Calculated properties

shorted metal-ferroelectric-metal structure of Pca2_1 Hf0.5Zr0.5O2(001) with Ti-terminated TiN(111) as top and bottom electrodes, 8 cation planes thick, ordered alloy, rock-salt TiN strained to fit the film, single domain, polarization counted from cubic fluorite, with Al in place of all the outermost cations and 1/2 O removed for each outermost cation at its top interface, polarized away from the top interface / PBEsol on r2SCAN+rVV10 geometries (remark: not checked against measurements; the film became distorted at an interface; the reference film became distorted at an interface) / shift in the top-electrode electron injection barrier, referenced to the stoichiometric interface: 0.57 eV
the product complex of the gas-phase ligand exchange Cu(acac)2 + Al(C2H5)3 → Cu(C2H5)(acac) + Al(C2H5)2(acac), doublet; acac: acetylacetonate / PBE0-D3(BJ)//ωB97X-D3(BJ) (remark: not checked against measurements) / H(298 K) − ΣH(free reactants, 298 K): -145.2 kJ/mol
gas-phase abstraction reaction of Br atoms with SiHCl3 to give SiCl3 and HBr / ωB97M-V on a saddle from the learned potential OrbMol-v2 (remark: not checked against measurements; DFT didn't confirm this saddle) / ΔE_el(TS) vs. isolated reactants for the S = 1/2 path: 20.1 kJ/mol
C at an interstitial site near the interface between (11-20)-oriented 4H-SiC and its SiO2 overlayer, depth 6.3 Å on the 4H-SiC side of interface 2, 1-C/2-Si bonded at q = +2, 1-C/3-Si bonded at q = -2 / TASK (remark: one site in one model; the same calculation in HSE06 missed its lab check) / position of the +2/+1 charge transition level relative to the valence-band maximum of 4H-SiC: 0.82 eV / position of the +1/0 charge transition level relative to the valence-band maximum of 4H-SiC: 1.34 eV / position of the 0/-1 charge transition level relative to the valence-band maximum of 4H-SiC: 2.03 eV / position of the -1/-2 charge transition level relative to the valence-band maximum of 4H-SiC: 2.45 eV
wurtzite GaN (P63mc), Ir on Ga's site, charge 0, spin 1, about Cs symmetry, nucleus: Ga with 4 N at 1.94 to 1.97 Å, 3.26 Å from the atom with the most spin / r2SCAN on HSE06 geometries (remark: the isotropic part lacks core polarization; in a test radical the isotropic part was over 25% off the all-electron value) / Fermi contact term for ⁶⁹Ga: 22.7 MHz / anisotropic part (A∥ − a_iso)/2 of the ⁶⁹Ga hyperfine interaction: 1.21 MHz
clean rutile-SnO2(110) slab, surface Sn atom (bonded to 5 O, and to F of the adsorbate; 1.4 Å below the adsorbate-free surface's top heavy atom) beside reacted MoF6 (split into F5Mo (on O and Sn) and F (on Sn)), 0.78 nm⁻² coverage / HSE06 ΔSCF on r2SCAN+rVV10 geometries (remark: its lab check passed, but had no case like this; its calibration, in a metal, may not carry over; other products may be lower) / binding energy E_b of the tin 3d5/2 level with respect to the vacuum level of the surface without adsorbates (calibrated to one measured line): 493.30 eV
a-InGaZnO4 surface with an areal OH density of 6.9 × 10¹⁴ cm⁻², reaction O-H* + SiCl4 → O-SiCl3* + HCl (first ligand exchange), in-plane supercell area of 1.16 nm² / transition-state theory on r2SCAN+rVV10 (remark: this method missed its lab check on barriers; a higher saddle may lie on the way; one patch of a glass that a learned potential made) / log_10 r for barrier crossing from the gas phase (r in s⁻¹ per unoccupied site, p = 1 Torr, T = 200 °C): 3.6 / log_10 r for barrier crossing from the gas phase (r in s⁻¹ per unoccupied site, p = 1 Torr, T = 300 °C): 3.2 / log_10 r for barrier crossing from the gas phase (r in s⁻¹ per unoccupied site, p = 1 Torr, T = 400 °C): 2.9 / common logarithm of the rate coefficient in s⁻¹ for reaction from the adsorbed state at T = 100 °C: 1.7 / common logarithm of the rate coefficient in s⁻¹ for reaction from the adsorbed state at T = 200 °C: 4.4 / common logarithm of the rate coefficient in s⁻¹ for reaction from the adsorbed state at T = 300 °C: 6.1
amorphous In-Zn oxide (In:Zn = 2:1), O atom (bonded to 3 In and 1 Zn; 3.43 Å from the defect) at an O vacancy holding two H (charge +2; as one H on metal and a hydroxyl; the missing O was bonded to 3 In and 1 Zn; nearest metals In at 2.1 Å, In at 2.1 Å, In at 2.6 Å, Zn at 2.9 Å and In at 3.2 Å) / r2SCAN meta-GGA (remark: such values missed their lab check; a learned potential made the glass) / ¹⁷O quadrupole coupling constant (C_Q): 2.91 MHz / electric-field-gradient (EFG) asymmetry η: 0.28